{"compound": "Cs2Ba", "space_group": "P63/mmc", "method": "r2SCAN+rVV10", "largest atomic moment [μB]": 0.11, "magnetisation [T]": 0.01, "size of the spin polarisation at Fermi level [%]": 1}
{"compound": "Ir3Ni2La(1 0 2)", "space_group": "Amm2, orthorhombic", "system": "non-spin-polarized", "method": "r²SCAN", "surface energy [J/m2]": 1.95}
{"compound": "2H-silicon carbide", "method": "the study of doping limits (r2SCAN, against HSE06's band edges)", "p-type doping limit above the valence-band top [eV]": -0.64, "n-type doping limit below the conduction-band bottom [eV]": -1.16}
{"compound": "CsLiMg2Te3", "space_group": "P2221", "method": "r2SCAN+rVV10", "formation energy [eV/atom]": -1.14}
{"compound": "TaCu2RbSe4", "space_group": "Ama2, orthorhombic", "method": "r2SCAN+rVV10", "formation energy [eV/atom]": -0.86}
{"compound": "Zr4In2C3Bi2", "space_group": "P-3m1, trigonal", "method": "r2SCAN+rVV10", "volume [Å³/atom]": 19.9}
{"compound": "Lu5Ag2Sb", "space_group": "I4/mcm", "system": "(100) surface", "method": "r2SCAN+rVV10", "work function [eV]": 3.35}
{"compound": "CO4SF2(1 0 2)", "space_group": "P42cm, tetragonal", "method": "r2SCAN+rVV10", "surface energy [J/m2]": 0.10}